First-principles data

Compound, Space group, System, Method, Remark, Result
tetragonal Co3Pd2, "P4/mmm, no. 123", on the lattice of Co3Ni2, r2SCAN, -, average nearest-neighbor distance 2.415 angstrom; average distance from the Pd site to its 12 nearest neighbors 2.498 angstrom
MgCu5, P-62m, -, EAM (force field), -, volume per atom 14.1 Å³/atom
AlSI, P21/m, -, r²SCAN+D3(BJ), -, mean first-shell distance at the I site 2.461 angstrom
InSbSSe2, P3m1, "+1% uniaxial strain along [11-20], other dimensions held", PET-OMAD-S+D3(BJ) (machine-learned potential), -, strain-induced change in total energy 0.707 meV/atom; uniaxial stress σ (positive in tension) 0.948 GPa
Sc3Cu4, I4/mmm, +0.8% biaxial strain in the (001) plane, GAM, -, net magnetization 0.07 μ_B/atom
monoclinic Ta2Ru, "C2/m, no. 12", -2.4% uniaxial strain along [100], HSE06, -, theoretical Eg 0.00 eV
trigonal SrTlO6Br, "P312, no. 149", -, PBEsol, doubtful: two programs disagree under PBEsol, volume per atom 14.5 Å³/atom
cubic CdIn7, "Fm-3m, no. 225", -, BLYP, -, volume per atom 30.2 Å³/atom
tetragonal LiCd2GaS4, "I-4, no. 82", "+4.5% biaxial strain in the (001) plane, other dimensions held", HSEsol, -, theoretical Eg 2.49 eV
Hf3Mn2Ag, P4/mmm, -, r²SCAN+rVV10, -, density of states within about 0.2 eV of the Fermi energy 0.633 states/eV per atom
monoclinic BaSr2CdTe4, "P2/m, no. 10", -, MS-PBEl, -, effective mass of electrons 0.16 m_e
rhombohedral iridium(IV) sulfide (IrS2), "R-3m, no. 166", -, r²SCAN+rVV10, "doubtful: the average over energy may be far from the value at the Fermi level itself, and can even change the other way", density of states within about 0.2 eV of the Fermi energy 0.861 states/eV per atom
monoclinic GdLu5N6, "C2/m, no. 12", -, PBEsol, -, bulk modulus B 179 GPa
orthorhombic ZnPb3Se2Te2, "Cmmm, no. 65", -, MACE-MPA-0 (machine-learned potential), -, lowest zone-center optical phonon frequency (negative if imaginary) -67.83 cm^-1
trigonal Re2Co3Zn, "P-3m1, no. 164", -, SevenNet-0 (machine-learned potential), doubtful: this method may have relaxed the cell to another structure than the given one, elastic modulus C11 271.3 GPa; elastic modulus C12 232.5 GPa; elastic modulus C13 138.1 GPa; elastic modulus C33 254.3 GPa; elastic modulus C44 21.41 GPa
Ag9Zn, Pmmm, -, rev-vdW-DF2, "doubtful: the k-mesh, or the interpolation on it, may be too coarse", density of states within about 0.2 eV of the Fermi energy 0.280 states/eV per atom